{"formula": "cubic BN", "case": "cobalt substitutional on boron, spin-1/2 center with charge +1, near-Cs symmetry", "xc": "DD-PBE0 on HSE06 geometries", "net spin on all the B atoms [electrons]": 0.04, "net spin on all the Co atoms [electrons]": 0.82, "net spin on all the N atoms [electrons]": 0.14}